Relaxed structures from a DFT study of Si on As's site at the Ga core of the perfect 60° dislocation in GaAs (F-43m)

They can include metastable forms and reference structures, such as a clean host or a free molecule. Learned potentials proposed many of the starting structures, and made any amorphous part.

The defect in the dipole's cell (As287Ga288Si, charge +1), relaxed in r2SCAN:
576
Lattice="18.9511 -19.7375 -0.8986 22.6495 19.7375 0.508 0 0 16.0337" pbc="T T T"
As 24.83 -0.436 -0.228
As 23.022 -3.705 0.008
Ga 18.339 -2.876 -0.009
Ga 25.341 -2.88 0.01
Ga 23.189 -6.17 0.138
As 16.096 -3.749 0.08
As 20.64 -16.86 0.21
Ga 23.02 -16.023 0.205
As 23.189 -13.557 0.236
As 25.611 -10.272 0.229
Ga 20.932 -9.451 0.221
As 20.878 -6.988 0.159
As 27.982 -6.915 0.203
Ga 16.271 -6.191 0.22
Si 30.339 -3.426 0.202
Ga 16.115 -16.04 0.267
As 16.276 -13.583 0.329
Ga 25.554 -12.759 0.25
Ga 18.58 -12.741 0.266
As 18.626 -10.284 0.267
Ga 27.956 -9.422 0.269
Ga 30.315 -5.897 0.266
Ga 14.071 -9.481 0.385
As 14.013 -7.057 0.388
Ga 11.644 -3.012 0.408
As 11.136 -0.639 0.379
As 11.786 -10.289 0.514
Ga 32.753 -2.763 0.486
Ga 9.476 -6.365 0.62
As 7.163 -7.048 0.726
As 9.471 -3.983 0.748
As 40.42 -0.436 0.664
As 33.513 -0.348 0.739
Ga 35.896 0.434 0.694
As 36.457 2.861 0.84
Ga 5.17 -2.852 0.878
Ga 1.188 0.441 1.047
Ga 32.139 3.964 1.009
Ga 34.444 7.042 0.963
As 5.706 -0.436 1.073
Ga 8.13 0.339 1.068
As 8.82 2.748 1.138
As 32.131 6.354 1.066
As 29.903 3.105 1.15
Ga 27.564 7.074 1.245
Ga 29.816 10.281 1.166
Ga 11.357 3.46 1.266
As 11.315 6.007 1.25
Ga 13.652 6.931 1.327
As 13.657 9.447 1.276
As 27.523 9.496 1.26
Ga 15.999 10.277 1.349
Ga 25.33 13.591 1.34
Ga 25.452 3.741 1.419
As 18.405 6.152 1.41
As 25.313 6.188 1.357
Ga 20.711 6.982 1.406
As 20.669 9.444 1.377
Ga 22.972 10.282 1.352
As 23.028 12.74 1.38
As 16.059 12.763 1.354
Ga 18.415 13.558 1.395
As 25.505 16.044 1.422
As 14.445 -0.536 1.544
As 16.254 2.836 1.464
As 23.214 2.857 1.511
Ga 18.558 3.686 1.495
As 18.616 16.023 1.457
Ga 20.986 16.862 1.464
Ga 16.679 0.39 1.668
Ga 23.632 0.415 1.733
As 21.367 -0.439 1.751
As 28.26 -0.363 1.783
As 19.519 -3.712 2.018
Ga 21.803 -2.882 1.981
As 26.61 -3.647 2.069
Ga 14.931 -2.92 2.065
Ga 28.981 -2.791 2.068
Ga 30.265 0.883 2.054
Ga 19.529 -16.024 2.221
Ga 22.04 -12.732 2.24
As 22.096 -10.266 2.228
Ga 24.429 -9.448 2.221
As 17.423 -7.01 2.225
As 24.397 -6.973 2.158
Ga 19.705 -6.169 2.155
Ga 26.729 -6.128 2.172
As 17.195 -16.886 2.26
As 19.71 -13.564 2.264
Ga 15.181 -12.731 2.346
As 29.122 -10.312 2.29
Ga 17.487 -9.459 2.275
As 31.475 -6.887 2.292
As 15.202 -10.295 2.376
Ga 12.873 -6.262 2.408
As 12.746 -3.85 2.394
Ga 10.641 -9.52 2.54
Ga 33.844 -6.112 2.453
As 34.004 -3.627 2.48
As 10.615 -7.121 2.599
Ga 36.428 -2.87 2.566
As 36.966 -0.436 2.687
Ga 39.34 0.415 2.677
Ga 6.075 -6.205 2.753
Ga 8.461 -3.087 2.792
Ga 32.572 0.713 2.767
As 6.16 -3.774 2.858
Ga 35.456 3.785 2.86
As 35.539 6.208 2.947
As 2.267 -0.412 3.046
As 33.168 3.074 2.983
As 9.045 -0.721 3.096
Ga 4.644 0.441 3.075
As 5.201 2.867 3.107
Ga 7.651 3.628 3.136
Ga 30.998 7.114 3.092
As 30.966 9.516 3.149
Ga 28.766 3.899 3.172
As 7.76 6.117 3.16
As 28.718 6.308 3.232
Ga 10.14 6.901 3.233
As 12.668 2.71 3.309
As 24.112 9.457 3.349
Ga 12.492 10.334 3.26
Ga 26.394 10.307 3.279
As 26.427 12.743 3.329
Ga 13.146 0.243 3.427
As 26.596 2.918 3.434
Ga 14.989 3.641 3.425
As 14.879 6.124 3.355
As 21.882 6.158 3.416
Ga 17.206 6.968 3.399
Ga 24.162 7.006 3.365
As 17.179 9.445 3.361
Ga 19.506 10.265 3.38
As 19.57 12.732 3.397
Ga 21.897 13.566 3.393
Ga 24.429 16.891 3.439
As 19.768 2.857 3.526
Ga 22.046 3.701 3.499
As 22.096 16.025 3.46
As 17.9 -0.442 3.719
Ga 20.166 0.409 3.715
Ga 27.047 0.5 3.727
As 24.824 -0.433 3.784
As 23.014 -3.706 4.02
Ga 18.339 -2.876 3.999
Ga 25.327 -2.875 4.018
Ga 23.189 -6.171 4.144
As 16.096 -3.749 4.088
As 20.641 -16.859 4.219
Ga 23.021 -16.022 4.214
As 23.19 -13.556 4.244
As 25.611 -10.27 4.237
Ga 20.932 -9.451 4.229
As 20.878 -6.989 4.168
As 27.966 -6.915 4.208
Ga 16.271 -6.191 4.228
As 30.338 -3.437 4.2
Ga 16.114 -16.04 4.274
As 16.275 -13.584 4.337
Ga 25.556 -12.759 4.258
Ga 18.579 -12.741 4.274
As 18.626 -10.284 4.276
Ga 27.96 -9.43 4.275
Ga 30.316 -5.988 4.273
Ga 14.071 -9.481 4.394
As 14.013 -7.057 4.396
Ga 11.644 -3.011 4.416
As 11.136 -0.639 4.39
As 11.786 -10.29 4.523
Ga 32.868 -2.761 4.491
Ga 9.476 -6.365 4.629
As 7.163 -7.048 4.734
As 40.423 -0.436 4.673
As 33.494 -0.329 4.741
Ga 35.898 0.434 4.698
As 9.471 -3.983 4.756
As 36.454 2.861 4.847
Ga 5.17 -2.852 4.886
Ga 32.139 3.963 5.016
Ga 34.444 7.041 4.971
As 5.705 -0.436 5.081
Ga 8.129 0.339 5.077
Ga 1.191 0.442 5.055
As 8.82 2.748 5.146
As 32.131 6.353 5.074
As 29.902 3.108 5.163
Ga 29.816 10.282 5.174
Ga 11.357 3.459 5.274
As 11.316 6.007 5.258
Ga 13.653 6.927 5.336
Ga 27.564 7.074 5.253
As 13.659 9.444 5.283
As 27.523 9.496 5.268
Ga 25.331 13.591 5.348
Ga 25.45 3.744 5.431
As 18.405 6.152 5.418
As 25.313 6.189 5.367
Ga 20.712 6.981 5.415
As 20.669 9.444 5.385
Ga 16.001 10.274 5.357
Ga 22.972 10.282 5.36
As 23.028 12.74 5.388
As 16.064 12.761 5.359
Ga 18.42 13.557 5.404
As 25.505 16.044 5.43
As 16.254 2.836 5.473
As 23.213 2.858 5.521
Ga 18.558 3.686 5.504
As 18.619 16.023 5.463
Ga 20.989 16.862 5.472
As 14.445 -0.536 5.553
Ga 16.679 0.39 5.677
Ga 23.628 0.417 5.745
As 21.365 -0.439 5.761
As 28.274 -0.365 5.783
As 19.517 -3.713 6.028
Ga 21.8 -2.882 5.992
As 26.61 -3.657 6.07
Ga 14.931 -2.92 6.073
Ga 28.966 -2.783 6.13
Ga 30.268 0.895 6.077
Ga 19.53 -16.023 6.229
Ga 22.041 -12.731 6.248
As 22.097 -10.266 6.236
Ga 24.43 -9.45 6.23
As 17.423 -7.01 6.234
As 24.395 -6.974 6.166
Ga 19.705 -6.17 6.163
Ga 26.727 -6.137 6.189
As 17.195 -16.885 6.268
As 19.71 -13.564 6.272
As 29.121 -10.315 6.3
Ga 17.487 -9.459 6.284
As 31.48 -6.89 6.315
Ga 15.181 -12.731 6.354
As 15.202 -10.295 6.384
Ga 12.873 -6.263 6.416
As 12.746 -3.85 6.402
Ga 10.641 -9.52 6.548
Ga 33.856 -6.125 6.461
As 34.016 -3.64 6.511
As 10.615 -7.122 6.607
Ga 36.446 -2.869 6.575
As 36.964 -0.434 6.694
Ga 39.342 0.417 6.684
Ga 6.075 -6.205 6.762
Ga 8.461 -3.087 6.801
Ga 32.571 0.719 6.79
As 6.16 -3.774 6.866
Ga 35.458 3.785 6.869
As 33.169 3.079 6.992
As 35.54 6.209 6.956
As 9.045 -0.721 7.103
As 2.267 -0.412 7.055
Ga 4.644 0.441 7.083
As 5.201 2.867 7.115
Ga 7.651 3.627 7.144
Ga 30.998 7.113 7.1
Ga 28.765 3.902 7.183
As 7.76 6.117 7.169
As 28.717 6.311 7.241
Ga 10.141 6.897 7.241
As 30.966 9.516 7.157
As 12.668 2.71 7.317
Ga 12.493 10.321 7.267
Ga 26.394 10.306 7.288
As 26.427 12.743 7.337
Ga 13.147 0.243 7.435
As 26.601 2.909 7.44
Ga 14.99 3.639 7.434
As 14.88 6.122 7.364
As 21.883 6.158 7.425
Ga 17.207 6.967 7.408
Ga 24.162 7.007 7.375
As 17.18 9.443 7.37
As 24.112 9.458 7.358
Ga 19.508 10.263 7.389
As 19.573 12.73 7.405
Ga 21.899 13.565 7.401
Ga 24.43 16.892 7.448
As 19.767 2.857 7.534
Ga 22.045 3.7 7.509
As 22.098 16.025 7.468
As 17.899 -0.442 7.728
Ga 20.165 0.409 7.725
Ga 27.055 0.489 7.74
As 24.828 -0.435 7.791
As 23.019 -3.706 8.026
Ga 18.338 -2.876 8.009
Ga 25.334 -2.875 8.033
As 16.095 -3.749 8.097
As 20.64 -16.859 8.227
Ga 23.021 -16.022 8.222
As 25.611 -10.271 8.246
Ga 20.933 -9.451 8.238
As 20.879 -6.988 8.176
As 27.963 -6.919 8.222
Ga 16.271 -6.191 8.237
Ga 23.19 -6.171 8.155
As 30.341 -3.439 8.211
Ga 16.116 -16.039 8.283
As 16.276 -13.583 8.346
As 23.19 -13.556 8.253
Ga 25.556 -12.761 8.267
Ga 18.58 -12.741 8.282
As 18.626 -10.283 8.284
Ga 27.96 -9.436 8.286
Ga 30.309 -5.995 8.29
Ga 14.071 -9.481 8.402
As 14.013 -7.057 8.404
Ga 11.644 -3.012 8.425
As 11.136 -0.639 8.397
As 11.786 -10.29 8.531
Ga 32.876 -2.751 8.51
Ga 9.476 -6.365 8.637
As 7.163 -7.048 8.743
As 40.421 -0.435 8.681
Ga 35.905 0.436 8.71
As 9.471 -3.983 8.765
As 33.5 -0.325 8.755
Ga 5.171 -2.852 8.894
As 36.456 2.863 8.856
Ga 32.139 3.964 9.027
Ga 34.444 7.041 8.979
As 5.706 -0.436 9.09
Ga 8.13 0.338 9.085
Ga 1.19 0.442 9.064
As 32.131 6.354 9.083
As 8.82 2.748 9.155
As 29.901 3.11 9.172
Ga 29.816 10.281 9.182
Ga 11.357 3.458 9.283
As 11.315 6.006 9.267
Ga 13.653 6.925 9.344
Ga 27.564 7.074 9.263
As 13.659 9.443 9.293
As 27.523 9.495 9.277
Ga 25.453 3.739 9.439
As 18.406 6.151 9.427
As 25.314 6.186 9.374
Ga 20.712 6.981 9.423
As 20.67 9.443 9.393
Ga 16.003 10.27 9.366
Ga 22.973 10.282 9.369
As 23.029 12.74 9.397
As 16.066 12.757 9.371
Ga 18.423 13.555 9.412
Ga 25.332 13.591 9.356
As 25.505 16.044 9.438
As 16.254 2.835 9.481
As 23.215 2.856 9.528
Ga 18.558 3.686 9.513
As 18.622 16.021 9.475
Ga 20.992 16.862 9.481
As 14.445 -0.536 9.562
Ga 16.679 0.389 9.686
As 21.367 -0.439 9.768
As 28.273 -0.365 9.799
Ga 23.631 0.415 9.756
As 19.519 -3.712 10.035
Ga 21.803 -2.882 10.001
As 26.612 -3.656 10.084
Ga 14.931 -2.92 10.082
Ga 30.267 0.896 10.085
Ga 19.53 -16.023 10.238
As 22.097 -10.265 10.245
Ga 24.429 -9.449 10.241
As 17.423 -7.01 10.242
As 24.395 -6.974 10.177
Ga 19.705 -6.169 10.172
Ga 26.728 -6.136 10.206
Ga 28.968 -2.782 10.151
As 17.195 -16.886 10.277
As 19.71 -13.564 10.281
Ga 22.041 -12.731 10.257
As 29.121 -10.315 10.311
Ga 17.487 -9.459 10.292
As 31.479 -6.889 10.328
Ga 15.181 -12.731 10.363
As 15.202 -10.295 10.393
Ga 12.873 -6.263 10.425
As 12.746 -3.85 10.411
Ga 33.856 -6.125 10.471
As 34.016 -3.64 10.524
Ga 10.641 -9.521 10.557
As 10.615 -7.122 10.615
Ga 36.446 -2.869 10.585
As 36.963 -0.434 10.707
Ga 39.341 0.416 10.695
Ga 6.075 -6.205 10.77
Ga 8.461 -3.087 10.809
Ga 32.569 0.72 10.805
As 6.16 -3.774 10.875
Ga 35.459 3.785 10.879
As 33.17 3.079 11.001
As 35.539 6.209 10.964
As 9.045 -0.721 11.112
As 2.268 -0.412 11.063
Ga 4.644 0.44 11.091
As 5.201 2.867 11.124
Ga 30.998 7.114 11.109
Ga 7.651 3.627 11.153
Ga 28.766 3.9 11.196
As 7.76 6.116 11.178
As 30.965 9.516 11.165
As 12.668 2.709 11.326
As 28.718 6.309 11.251
Ga 10.141 6.896 11.251
Ga 12.492 10.321 11.276
Ga 26.393 10.307 11.296
As 26.427 12.744 11.346
Ga 13.146 0.243 11.444
As 26.601 2.909 11.449
Ga 14.99 3.638 11.442
As 14.88 6.121 11.372
As 21.883 6.158 11.433
Ga 17.207 6.966 11.416
Ga 24.163 7.005 11.382
As 17.181 9.442 11.379
As 24.113 9.456 11.366
Ga 19.508 10.263 11.397
As 19.573 12.73 11.415
Ga 21.899 13.565 11.409
As 19.768 2.856 11.543
Ga 22.046 3.7 11.517
As 22.099 16.025 11.477
Ga 24.431 16.891 11.456
As 17.9 -0.442 11.736
Ga 20.166 0.409 11.733
As 24.83 -0.436 11.8
Ga 27.057 0.491 11.762
As 23.021 -3.705 12.034
Ga 18.339 -2.877 12.016
As 16.096 -3.749 12.105
Ga 25.338 -2.877 12.054
As 20.641 -16.86 12.236
Ga 23.021 -16.022 12.231
Ga 20.932 -9.451 12.247
As 20.878 -6.988 12.185
As 27.965 -6.916 12.236
Ga 16.271 -6.191 12.245
Ga 23.19 -6.17 12.166
As 30.33 -3.434 12.223
Ga 16.114 -16.04 12.292
As 23.19 -13.556 12.261
Ga 25.556 -12.76 12.276
Ga 18.579 -12.741 12.291
As 18.626 -10.284 12.292
As 25.611 -10.27 12.256
Ga 27.959 -9.431 12.298
Ga 30.313 -5.988 12.308
As 16.275 -13.584 12.354
Ga 14.071 -9.481 12.411
As 14.013 -7.057 12.413
Ga 11.644 -3.011 12.434
As 11.136 -0.639 12.407
As 11.787 -10.29 12.54
Ga 32.867 -2.762 12.528
Ga 9.476 -6.365 12.646
As 40.423 -0.436 12.69
Ga 35.896 0.435 12.724
As 7.163 -7.048 12.752
As 9.47 -3.983 12.773
As 33.49 -0.328 12.769
Ga 5.17 -2.852 12.903
As 36.455 2.861 12.866
Ga 32.14 3.964 13.036
Ga 34.444 7.041 12.989
As 5.706 -0.436 13.098
Ga 8.13 0.338 13.093
Ga 1.191 0.441 13.072
As 32.131 6.354 13.091
As 8.82 2.748 13.163
As 29.906 3.101 13.18
Ga 29.815 10.281 13.191
Ga 11.357 3.458 13.291
As 11.315 6.006 13.276
Ga 27.563 7.076 13.27
As 13.659 9.441 13.301
As 27.522 9.497 13.285
Ga 25.453 3.739 13.447
As 18.406 6.151 13.435
As 25.314 6.186 13.383
Ga 13.653 6.926 13.352
Ga 20.712 6.981 13.431
As 20.669 9.444 13.402
Ga 16.001 10.272 13.374
Ga 22.972 10.282 13.377
As 23.028 12.74 13.406
As 16.065 12.759 13.381
Ga 18.421 13.556 13.42
Ga 25.331 13.591 13.365
As 25.505 16.044 13.447
As 16.254 2.836 13.49
As 23.214 2.857 13.536
Ga 18.558 3.686 13.521
As 18.622 16.021 13.484
Ga 20.991 16.862 13.489
As 14.446 -0.536 13.57
Ga 16.679 0.389 13.694
As 21.367 -0.439 13.776
As 28.273 -0.377 13.801
Ga 23.632 0.414 13.763
As 19.519 -3.712 14.043
Ga 21.803 -2.883 14.009
As 26.632 -3.645 14.085
Ga 14.931 -2.92 14.09
Ga 30.262 0.888 14.111
Ga 19.529 -16.024 14.246
Ga 24.429 -9.447 14.25
As 24.397 -6.972 14.185
Ga 19.705 -6.169 14.18
Ga 26.728 -6.125 14.221
Ga 29.015 -2.784 14.233
As 17.194 -16.886 14.285
As 19.71 -13.564 14.289
Ga 22.04 -12.731 14.265
As 22.097 -10.265 14.253
As 29.121 -10.314 14.32
Ga 17.487 -9.459 14.301
As 17.423 -7.01 14.25
As 31.474 -6.893 14.345
Ga 15.181 -12.731 14.371
As 15.202 -10.295 14.401
Ga 12.873 -6.263 14.433
As 12.746 -3.85 14.419
Ga 33.846 -6.115 14.475
As 34.01 -3.632 14.55
Ga 10.641 -9.52 14.565
As 10.615 -7.121 14.624
Ga 36.432 -2.872 14.59
As 36.965 -0.436 14.714
Ga 39.339 0.415 14.7
Ga 6.075 -6.205 14.779
Ga 8.461 -3.087 14.818
Ga 32.569 0.717 14.829
As 6.16 -3.774 14.884
Ga 35.458 3.785 14.888
As 33.17 3.078 15.01
As 35.54 6.209 14.973
As 9.045 -0.721 15.12
As 2.267 -0.412 15.072
Ga 4.644 0.44 15.1
As 5.201 2.866 15.132
Ga 30.997 7.114 15.118
Ga 7.651 3.627 15.161
Ga 28.765 3.902 15.198
As 7.76 6.116 15.187
As 30.966 9.516 15.174
As 12.668 2.71 15.335
As 28.717 6.311 15.257
Ga 10.14 6.9 15.259
Ga 12.492 10.329 15.281
Ga 26.394 10.306 15.305
As 14.879 6.124 15.381
As 21.882 6.158 15.441
Ga 17.206 6.968 15.425
Ga 24.162 7.006 15.39
As 17.179 9.444 15.388
As 24.112 9.457 15.374
Ga 19.506 10.264 15.405
As 19.571 12.731 15.424
As 26.427 12.743 15.354
Ga 21.897 13.565 15.418
Ga 13.147 0.244 15.452
As 26.6 2.909 15.456
Ga 14.99 3.64 15.45
Ga 22.046 3.7 15.524
As 22.097 16.025 15.486
Ga 24.429 16.891 15.465
As 19.768 2.856 15.551
As 17.9 -0.442 15.745
Ga 20.166 0.409 15.74
Ga 27.058 0.49 15.757
